Calculated properties

MS-PBEl run on PbCo₂F₆ (P3̄1m, No. 162) (remark: doubtful) finished: hole mass (harmonic mean over directions) = 3.378 m_e